Calculated properties

When the C–La complex (C_O–La_Zr) in monoclinic ZrO₂ in #14 (lowest formation energy configuration for each q) is calculated with HSE06 (remark: it may have changed its form; not checked against measurements), the E_form(ε_biax = -2%) − E_form(ε_biax = 0), (001) plane, q = -1, EF = EV is 457 meV.
When Ba on Hf's site next to interstitial H in monoclinic HfO2 in P21/c (in its lowest form at each charge) is calculated with HSE06 (remark: it may have changed its form; not checked against measurements), the E_form(ε_biax = -2%) − E_form(ε_biax = 0), (001) plane, q = -3, EF = EV is 547 meV and the change in defect formation energy at -1% strain under uniaxial stress along [100], charge state -3, Fermi level at the VBM is 173 meV.